{"formula": "otherwise hydrogen-covered silicon (001)-(2×1) surface with SB steps in the nonrebonded configuration", "case": "reaction NH3(g) → NH2* + H* (dissociative adsorption) at two neighbouring atoms of a step's edge (bare Si and bare Si), 4.73 nm² cell", "xc": "RPBE//r2SCAN+rVV10", "remark": "not checked against measurements", "precursor-state adsorption energy before reaction (negative = bound) [eV]": -0.97, "E_rxn (product vs. separated reactants) [eV]": -1.92}
{"formula": "hydroxylated α-cristobalite SiO2(101) (4.9 OH/nm², single silanols)", "case": "etch step (*O)3Si(OH) + HCOOH(g) → (*O)2Si(OCHO)(OH) + *OH (HCOOH breaking the Si-O back bond), 1.63 nm² cell", "xc": "RPBE//r2SCAN+rVV10", "remark": "not checked against measurements", "adsorption energy of the pre-reaction complex (negative if exothermic) [eV]": -0.37, "energy of reaction (infinitely separated reactants to product) [eV]": 1.58, "net energy change from non-interacting reactants to product at the preferred site among those tested [eV]": 0.49}
{"formula": "Si0.5Ge0.5(100)-(2×1), with one H on each dimer atom", "case": "etch step (*Ge)2(*SiH)GeH + H2O(g) → (*Ge)(*SiH)GeH(OH) + *GeH (H2O breaking the Ge-Ge back bond), 1.22 nm² cell", "xc": "rev-vdW-DF2//r2SCAN+rVV10", "remark": "not checked against measurements; one random arrangement of the alloy", "adsorption energy of the unreacted molecule (negative = exothermic) [eV]": -0.21, "product energy with respect to the separated reactants [eV]": 0.70}